Calculated properties

H3PO4-mediated Ge–O bond scission in the GeO2 model cluster Ge(OH)F2-OGe(OH)3 in water, with 3 extra explicit water molecules and 1 M etchant, via an associative route by PBE0-D3(BJ)/SMD//B3LYP-D4 (remark: this method missed its lab check; the change with temperature is unreliable) → log10 of the Eyring rate per bond in s⁻¹ (80 °C, 1 mol/L of etchant) 8.2, log10 of the Eyring rate per bond in s⁻¹ (160 °C, 1 mol/L of etchant) 7.6
GeH2(SiH3)-SiH3 + CH3C(O)OOH reaction in water (Ge-Si bond oxidation, cluster model of SiGe), etchant conc. 1 M, single-step oxidation, 3 added explicit H₂O by PBE0-D3(BJ)/SMD//B3LYP-D4 (remark: this method missed its lab check; the change with temperature is unreliable; ωB97M-V's barriers for Ge and SiGe are far above those from measured etch rates) → log10 of the Eyring rate per bond in s⁻¹ (80 °C, 1 mol/L of etchant) -3.2
aqueous oxidation of the Si-H bond of Si(OH)-H on an edge of a ten-atom cage cut from silicon and capped with H, as on a (100) face (a cluster model of silicon) by peracetic acid, with 3 extra water molecules treated explicitly, 1 mol L⁻¹ etchant, oxidation via a multistep mechanism by r2SCAN-D4/SMD//B3LYP-D4 (remark: this method missed its lab check; the change with temperature is unreliable) → log10 of the Eyring rate per bond in s⁻¹ (80 °C, 1 mol/L of etchant) 2.9
reaction of the F⁻ anion with Si(NH2)3–N(CH3)SiH3 (model compound for SiCN) that cleaves the Si–N linkage in water, with 3 extra explicit water molecules and 1 M etchant, via an associative route by r2SCAN-D4/SMD//B3LYP-D4 (remark: this method missed its lab check; the change with temperature is unreliable; ωB97M-V's Si-N barriers are far below those from measured etch rates) → log10 of the Eyring rate per bond in s⁻¹ (80 °C, 1 mol/L of etchant) 1.4
the aqueous oxidation of the Si-Si bond of SiH(OH)-SiH2 in the ring SiH(OH)(SiH2)4 (a cluster model of amorphous silicon) by H2O2, 3 further explicit waters, etchant at 1 mol/L, multistep oxidation by PBE0-D3(BJ)/SMD//B3LYP-D4 (remark: this method missed its lab check; the change with temperature is unreliable) → log10 of the Eyring rate per bond in s⁻¹ (80 °C, 1 mol/L of etchant) 0.6
the aqueous oxidation of the Si-Si bond of Si(SiH3)(OH)2-SiH3 (a cluster model of silicon) by peracetic acid, 3 further explicit waters, etchant at 1 mol/L, multistep oxidation by DLPNO-CCSD(T)/CBS//B3LYP-D4 plus ωB97M-V/SMD solvation (remark: this method missed its lab check; the change with temperature is unreliable) → log10 of the Eyring rate per bond in s⁻¹ (80 °C, 1 mol/L of etchant) -0.6
aqueous cleavage of the Si-Cl bond of Si(OSiH3)(OH)2-Cl (a cluster model of SiO2 with leftover Cl) by HF, with 3 extra explicit water molecules and 1 M etchant, via an associative route by LC-ωPBE-D3(BJ)/SMD//B3LYP-D4 (remark: this method missed its lab check; the change with temperature is unreliable) → log10 of the Eyring rate per bond in s⁻¹ (80 °C, 1 mol/L of etchant) 4.6
aqueous cleavage of the Ge-O bond of GeH2(SiH3)-OH (a cluster model of SiGe) by OH⁻, with 3 extra explicit water molecules and 1 M etchant, via an associative route by PBE0-D3(BJ)/SMD//B3LYP-D4 (remark: this method missed its lab check; the change with temperature is unreliable) → log10 of the Eyring rate per bond in s⁻¹ (80 °C, 1 mol/L of etchant) 5.3
the aqueous cleavage of the Si-N bond of Si(NH2)3-N(CH3)2 (a cluster model of SiCN) by water, 3 further explicit waters, in pure water, associative path by PBE0-D3(BJ)/SMD//B3LYP-D4 (remark: this method missed its lab check; the change with temperature is unreliable; ωB97M-V's Si-N barriers are far below those from measured etch rates) → log10 of the Eyring rate per bond in s⁻¹ (80 °C, in pure water) 3.4, log10 of the Eyring rate per bond in s⁻¹ (160 °C, in pure water) 3.7
aqueous cleavage of the Si-C bond of Si(OH)3-CH2SiH3 (a cluster model of SiC or SiCO) by water (helped by ethylenediamine), with 3 extra explicit water molecules and 1 M etchant, via an associative route by r2SCAN-D4/SMD//B3LYP-D4 (remark: this method missed its lab check; the change with temperature is unreliable) → log10 of the Eyring rate per bond in s⁻¹ (80 °C, 1 mol/L of etchant) -4.6
splitting of the Si–Cl bond in Si(SiH3)3–Cl (a cluster mimicking Si after halogen-based etching) on reaction with HF under aqueous conditions, with 3 extra explicit water molecules and 1 M etchant, via an associative route by DLPNO-CCSD(T)/CBS//B3LYP-D4 plus ωB97M-V/SMD solvation (remark: this method missed its lab check; the change with temperature is unreliable; rough, as its top isn't a saddle; a lower path may exist) → log10 of the Eyring rate per bond in s⁻¹ (80 °C, 1 mol/L of etchant) 0.5
the aqueous cleavage of the Sn-O bond of Sn(OH)3-OGa(OH)2(H2O) (a cluster model of an oxide of In, Ga, Zn or Sn, such as IGZO or ITO) by H3PO4, 3 further explicit waters, etchant at 1 mol/L, a path on which the metal first binds the new group by LC-ωPBE-D3(BJ)/SMD//B3LYP-D4 (remark: this method missed its lab check; the change with temperature is unreliable; rough, as its top isn't a saddle; the metal has fewer neighbors than in many solids, so may react far more easily than its film; the metal may hold too few waters; ωB97M-V's barriers on metals are below measured ones; forms with a further bridge, which can be much lower, were left out) → log10 of the Eyring rate per bond in s⁻¹ (80 °C, 1 mol/L of etchant) 4.3, log10 of the Eyring rate per bond in s⁻¹ (160 °C, 1 mol/L of etchant) 5.9
H3PO4-promoted Si–N hydrolysis of the silicon nitride model cluster Si(NHSiH3)2F-NHSiH3 in water, with 3 extra explicit water molecules and 1 M etchant, via an associative route by PBE0-D3(BJ)/SMD//B3LYP-D4 (remark: this method missed its lab check; the change with temperature is unreliable; ωB97M-V's Si-N barriers are far below those from measured etch rates) → log10 of the Eyring rate per bond in s⁻¹ (80 °C, 1 mol/L of etchant) 4.0, log10 of the Eyring rate per bond in s⁻¹ (160 °C, 1 mol/L of etchant) 4.1
B–N bond cleavage in B(OH)2-NHSiH3 (a cluster model of SiBN) by OH⁻ in aqueous solution, with 3 extra explicit water molecules and 1 M etchant, via an associative route by ωB97M-V/C-PCM//B3LYP-D4 (remark: this method missed its lab check; the change with temperature is unreliable) → log10 of the Eyring rate per bond in s⁻¹ (80 °C, 1 mol/L of etchant) 3.0
acid-hydrolytic rupture of the Si–N linkage of Si(NH2)F2-NH2 (a molecular model of silicon nitride) by H3O⁺ in aqueous media, with 3 extra explicit water molecules and 1 M etchant, via an associative route by r2SCAN-D4/SMD//B3LYP-D4 (remark: this method missed its lab check; the change with temperature is unreliable; another path, with a much lower barrier, may be taken instead; ωB97M-V's Si-N barriers are far below those from measured etch rates) → log10 of the Eyring rate per bond in s⁻¹ (80 °C, 1 mol/L of etchant) 4.5, log10 of the Eyring rate per bond in s⁻¹ (160 °C, 1 mol/L of etchant) 6.2
reaction of the F⁻ anion with B(OH)2–OB(OH)2 (model compound for B2O3) that cleaves the B–O linkage in water, with 3 extra explicit water molecules and 1 M etchant, via an associative route by PBE0-D3(BJ)/SMD//B3LYP-D4 (remark: this method missed its lab check; the change with temperature is unreliable) → log10 of the Eyring rate per bond in s⁻¹ (80 °C, 1 mol/L of etchant) 1.0